compound, symmetry, system, method, remark, result
Sc6InN7, Immm, -, HSE06, -, frequency of the lowest Γ-point optical mode (negative values denote imaginary frequencies) 108.2 cm⁻¹
In4Sb3As, P3m1, -, PBEsol, "metallic, and in good metals electrons carry most of the heat; the lattice part leaves out scattering by electrons, so may be too high", frequency of the lowest Γ-point optical mode (negative values denote imaginary frequencies) 27.08 cm⁻¹; average lattice thermal conductivity at 300 K 7.929 W/(m·K); κ_ph(300 K) perpendicular to the c axis 8.202 W/(m·K); lattice thermal conductivity κ_L along c at 300 K 7.385 W/(m·K); average lattice thermal conductivity of the isotopically pure crystal at 300 K 7.954 W/(m·K)
Ir5Ni, P4/mmm, -, r2SCAN, -, frequency of the lowest Γ-point optical mode (negative values denote imaginary frequencies) 81.01 cm⁻¹
GaIn4P2As3, Imm2, +3% biaxial strain parallel to (001), r2SCAN, -, frequency of the lowest Γ-point optical mode (negative values denote imaginary frequencies) 48.64 cm⁻¹
Be3ZnSeTe3, R3m, -, PBEsol, -, frequency of the lowest Γ-point optical mode (negative values denote imaginary frequencies) 42.77 cm⁻¹
YGaAl3N5, Imm2, +1% biaxial strain parallel to (100), r2SCAN, -, frequency of the lowest Γ-point optical mode (negative values denote imaginary frequencies) 86.94 cm⁻¹; average high-frequency dielectric constant 5.193; mean long-wavelength refractive index 2.279
CoCu2Sn2, P3m1, under 16 GPa, r2SCAN, -, frequency of the lowest Γ-point optical mode (negative values denote imaginary frequencies) 117.1 cm⁻¹
LiSn2I5, C2, -, r2SCAN, -, frequency of the lowest Γ-point optical mode (negative values denote imaginary frequencies) 28.18 cm⁻¹; average high-frequency dielectric constant 6.841; mean long-wavelength refractive index 2.616
B2AsSb, P-4m2, "[100], [001] shear strain component = +3%", r2SCAN, -, frequency of the lowest Γ-point optical mode (negative values denote imaginary frequencies) 161.1 cm⁻¹; average lattice thermal conductivity at 300 K 282.1 W/(m·K); κ_ph(300 K) perpendicular to the c axis 321.6 W/(m·K); lattice thermal conductivity κ_L along c at 300 K 202.9 W/(m·K); average lattice thermal conductivity of the isotopically pure crystal at 300 K 377.8 W/(m·K)
ZnTlAsSe, R3m, -, HSE06, -, frequency of the lowest Γ-point optical mode (negative values denote imaginary frequencies) 41.35 cm⁻¹
CdY2PbO6, R3, on the lattice of CdBi2PbO6, PBEsol, -, frequency of the lowest Γ-point optical mode (negative values denote imaginary frequencies) 81.94 cm⁻¹
Zr2S, P6_3/mmc, -1.5% uniaxial strain parallel to [0001], HSE06, -, frequency of the lowest Γ-point optical mode (negative values denote imaginary frequencies) 92.48 cm⁻¹
RhSn2, Fm-3m, +2% biaxial strain parallel to (001), HISS, -, frequency of the lowest Γ-point optical mode (negative values denote imaginary frequencies) 131.5 cm⁻¹
Tl2SnCd2Te4, C2/m, -, PBEsol, -, frequency of the lowest Γ-point optical mode (negative values denote imaginary frequencies) 28.93 cm⁻¹
Fe2GaV, Fm-3m, -1.5% biaxial strain in the (001) plane, HSE06, -, frequency of the lowest Γ-point optical mode (negative values denote imaginary frequencies) 225.5 cm⁻¹
La2CrMoO8, C2, -, SevenNet-0 (machine-learned potential), -, frequency of the lowest Γ-point optical mode (negative values denote imaginary frequencies) 46.74 cm⁻¹
MgLaZn2Cd, I-4m2, -, PBEsol, -, frequency of the lowest Γ-point optical mode (negative values denote imaginary frequencies) 87.67 cm⁻¹
chalcopyrite AgInSe2, I-42d, +0.5% biaxial strain in the (110) plane, r2SCAN, -, frequency of the lowest Γ-point optical mode (negative values denote imaginary frequencies) 25.09 cm⁻¹
PdNO2F6, Cmmm, at 1.5 GPa, HSE06+D3(BJ), -, frequency of the lowest Γ-point optical mode (negative values denote imaginary frequencies) -533.6 cm⁻¹
Cu3AsSe4, I-42m, -, r2SCAN, -, frequency of the lowest Γ-point optical mode (negative values denote imaginary frequencies) 62.05 cm⁻¹
GeSnS4, I-4, -, PBEsol, -, frequency of the lowest Γ-point optical mode (negative values denote imaginary frequencies) 76.30 cm⁻¹
L12 ScRh3, -, -, rVV10, -, frequency of the lowest Γ-point optical mode (negative values denote imaginary frequencies) 147.3 cm⁻¹
CsKTl2O2, Cm, -, r2SCAN, -, frequency of the lowest Γ-point optical mode (negative values denote imaginary frequencies) 47.02 cm⁻¹
Pd2Si, P-62m, -, SevenNet-0 (machine-learned potential), -, frequency of the lowest Γ-point optical mode (negative values denote imaginary frequencies) 44.48 cm⁻¹